{"formula": "AgSnSe2", "sg": "R-3m", "xc": "r2SCAN+rVV10", "current spin polarization P (majority minus minority) [%]": 0.00, "rms Fermi velocity [10⁵ m/s]": 9.48, "minimum plasma frequency over all directions [eV]": 4.57, "resistivity × mean free path (ρλ) [10⁻¹⁶ Ω m²]": 19.6, "minimum ρλ over the transport axes [10⁻¹⁶ Ω m²]": 18.5, "(ρλ)_max (worst axis) [10⁻¹⁶ Ω m²]": 22.3}
{"formula": "triclinic Y4Zr3O12", "sg": "P-1, triclinic", "xc": "DFT-r2SCAN", "magnetization M [μ_B/atom]": 0.0}
{"formula": "Ca5Ge3F", "sg": "I4/mcm", "xc": "Boltzmann equation in r2SCAN", "remark": "without scattering by electrons or spins; metallic, and in good metals electrons carry most of the heat; the lattice part leaves out scattering by electrons, so may be too high", "κL,max/κL,min (r2SCAN, 300 K)": 1.07, "r2SCAN phonon thermal conductivity κph in the direction of poorest heat conduction at room temperature [W m-1 K-1]": 2.29, "lattice thermal conductivity (κxx + κyy + κzz)/3 at room temperature (r2SCAN, BTE) [W m-1 K-1]": 2.40}
{"formula": "orthorhombic CdZn4Se4S", "sg": "Imm2, orthorhombic", "xc": "DFT-r2SCAN", "shear modulus [GPa]": 27, "elastic modulus [GPa]": 71}
{"formula": "orthorhombic Li3Cd2In3", "sg": "Immm, orthorhombic", "case": "(112) surface plane", "xc": "r2SCAN+rVV10", "vacuum work function [eV]": 3.9}
{"formula": "WGeAs", "sg": "C2/m", "case": "(20-1) surface", "xc": "DFT-r2SCAN", "surface energy γ [J/m^2]": 1.3}
{"formula": "BiCoTeO6", "sg": "P-31c", "xc": "DFT-HSE06", "calculated band gap [eV]": 3.3}
{"formula": "monoclinic Pb3(BO3)2", "sg": "C2/m, monoclinic", "xc": "r2SCAN with independent particles and HSE06's gap", "constringence": 22.3, "spread in the absorption edge across light polarizations [eV]": 0.26, "independent-particle electronic dielectric constant": 4.05, "theoretical maximum solar cell efficiency for a film 500 nm thick [%]": 0.0, "abs. coeff. (589 nm) [per μm]": 0.00}
{"formula": "rhombohedral Th2C", "sg": "R-3m, rhombohedral", "xc": "vdW-DF-cx", "V/N [A^3/atom]": 24}
{"formula": "orthorhombic Cu2GeTe2Se", "sg": "Imm2, orthorhombic", "xc": "DFT-r2SCAN", "formation energy [eV per atom]": -0.2}
{"formula": "trigonal CoCu3Al6", "sg": "P3m1, trigonal", "xc": "DFT-r2SCAN", "shear modulus [GPa]": 90, "elastic modulus [GPa]": 218}
{"formula": "monoclinic MgFeGe2O6", "sg": "C2/c, monoclinic", "case": "element: Fe", "xc": "PBEsol+U+V", "average linear-response Hubbard U [eV]": 7.39, "metal–ligand Hubbard ⟨V⟩ (LR) [eV]": 0.97, "d-orbital contribution to the valence band maximum from PBEsol+U+V [%]": 18}
{"formula": "orthorhombic Sr2Sn", "sg": "Pnma, orthorhombic", "xc": "DFT-r2SCAN", "ρ_calc [g/cm3]": 4.25, "signed distance to the hull of all other phases (positive above) [meV/atom]": -65, "cohesive energy Ec [eV per atom]": 3.02, "measured": "density = 4.29 g/cm³ (NiSiTi type, X-ray diffraction)"}
{"formula": "Fe4CoGe", "sg": "P4/mmm", "case": "(103) surface", "xc": "DFT-PBEsol", "surface energy γ [J/m^2]": 2.4}
{"formula": "monoclinic Mg2Si5N8", "sg": "Cc, monoclinic", "xc": "DFT-r2SCAN", "shear modulus [GPa]": 112, "elastic modulus [GPa]": 274}
{"formula": "melilite-type Ba2MgGe2O7", "xc": "r2SCAN+U", "incompressibility [GPa]": 81}
{"formula": "sphalerite zinc telluride", "xc": "r2SCANh, of the electrons alone, at long wavelengths", "optical birefringence": 0.000, "index of refraction (n)": 2.716, "measured": "refractive index = 2.8 (zincblende, at 1030 nm)"}
{"formula": "BaSr5O6", "sg": "C2/m", "xc": "r2SCAN+rVV10", "V/N [A^3/atom]": 18}
{"formula": "hexagonal Sc2SbTe", "sg": "P-6m2, hexagonal", "xc": "DFT-r2SCAN", "current spin polarization P (majority minus minority) [%]": 0.00, "minimum plasma frequency over all directions [eV]": 2.95, "max. eigenvalue of the ωp tensor [eV]": 3.73, "resistivity × mean free path (ρλ) [10⁻¹⁶ Ω m²]": 22.5, "minimum ρλ over the transport axes [10⁻¹⁶ Ω m²]": 16.5, "(ρλ)_max (worst axis) [10⁻¹⁶ Ω m²]": 27.5}
{"formula": "K2PbO3", "sg": "Cmc21", "xc": "r2SCANh", "magnetization M [μ_B/atom]": 0.0}
{"formula": "rhombohedral ordered Hf0.5Zr0.5N", "sg": "R-3m, rhombohedral", "xc": "DFT-PBEsol", "formation energy [eV per atom]": -1.9}
{"formula": "monoclinic Pt5Ge", "sg": "C2/m, monoclinic", "xc": "DFT-r2SCAN", "magnetization M [μ_B/atom]": 0.0}
{"formula": "cubic GdMn3V4O12", "sg": "Im-3, cubic", "xc": "DFT-HSE06", "remark": "without scattering by spins", "lattice thermal conductivity along the a axis at room temperature from the Boltzmann transport equation with HSE06 [W m-1 K-1]": 4.15, "HSE06-BTE κl ∥ b at room temperature [W m-1 K-1]": 4.15, "κL along c at room temperature (HSE06, phonon BTE) [W m-1 K-1]": 4.15, "orientation-averaged phonon thermal conductivity at room temperature excluding phonon-isotope scattering (BTE with the HSE06 hybrid functional) [W m-1 K-1]": 4.44, "phonon thermal conductivity in the direction of highest conductivity at room temperature from HSE06 Boltzmann transport calculations [W m-1 K-1]": 4.15}
{"formula": "hexagonal GdCo3ZnB", "sg": "P6/mmm, hexagonal", "xc": "phonons alone in PBEsol, with the spins held in order, at 300 K", "electron mean free path due to electron-phonon scattering at room temperature [nm]": 10.0, "phonon-limited electrical resistivity at room temperature [μΩ cm]": 18.95}